Calculated properties

Calculations on interstitial B in monoclinic HfO2 (space group P21/c) (net spin 1 μB at charge 0 and 0 μB at charge -1) with DD-r²SCAN (remark: one charge is never the lowest (negative U); one vibration describes it poorly; such barriers missed their lab check, and real ones can be far lower) yield a height of the crossing point above the initial-state minimum in the configuration coordinate diagram, electron capture at q = 0 of 0.00 eV and a Marcus electron-capture barrier, q = 0 of 0.00 eV.